DFT results

Compound	Space group	Method	Atomic volume [Å³ per atom]
Os2B3	P6_3/mmc	PBEsol	9.5
MgZn2P2	P-3m1	PBEsol	16.9
Rh4Co	C2/m	PBEsol	13.0
Hf5ZrCoIn2	Amm2	PBEsol	20.2